Crystal	Case	Method	Remark	Net spin moment [μB]
one H2O molecule on free-standing graphene with a trivacancy	in its physisorption well	HSE06-D3(BJ) on r²SCAN+rVV10 geometries	the molecule can also react with the sheet	1